Crystal & Symmetry & Method & ΔE_CH$_{3}$* (RPBE) [eV] \\
\hline
Pt$_{2}$B (110) & Pnnm & RPBE & 0.42 \\